Simulation summary

rev-vdW-DF2 predicts that an atomically thin sheet of monoclinic MoTaS₄ (C2/m, No. 12) (2-layer slab) has a DOS within ~0.2 eV of EF of 0.493 states/eV per atom.
r²SCAN predicts that neutral antisite tungsten on the molybdenum sublattice (site 2 of 2) in orthorhombic Mo₄WC₅ (Amm2, No. 38) (relative to the pure elements, supercell of 30 atoms) (remark: doubtful: it includes the strain energy of another functional's geometry) has an E_f of -0.02 eV.
AM05 predicts that an iodine atom occupying a sulfur lattice site in O3-type sodium chromium disulfide (substituted fraction x = 1/14) (remark: doubtful: it includes the strain energy of another functional's geometry) has a ΔE_sub of 1.64 eV.
GGA-PBEsol predicts that a boron atom occupying a carbon lattice site (next to 2 Mn and 4 Nb) in orthorhombic MnNbC (Pnc2, No. 30) (substituted fraction x = 1/8) has a unit-cell parameter a of 5.129 Å, a unit-cell parameter b of 4.609 Å, a lattice constant c of 5.919 Å, a doped-site bond distance d_avg, averaged over the 6 nearest neighbours of 2.125 Å and a relative change in volume per atom of 0.427 %.